| formula | case | functional | remark | result |
|---|---|---|---|---|
| rutile-type TiO<sub>2</sub> with 1 Sn substituted for Ti per 8 formula units | (110) thin film, +2% in-plane biaxial strain, Cm symmetry | PBEsol | not checked against measurements | lowest zone-centre optical mode frequency (24-atom cell, LO–TO splitting neglected) 60 cm⁻¹; highest long-wavelength optical phonon frequency (24-atom cell, no longitudinal-transverse splitting) 783 cm⁻¹ |
| perovskite (SrTiO<sub>3</sub>)_8 containing 2 Sr-site La and 2 Ti-site Al | one quasirandom arrangement, vanishing stress tensor, sp. gr. Cm | PBEsol | not checked against measurements | lowest zone-centre optical mode frequency (40-atom cell, LO–TO splitting neglected) 64 cm⁻¹; highest long-wavelength optical phonon frequency (40-atom cell, no longitudinal-transverse splitting) 808 cm⁻¹ |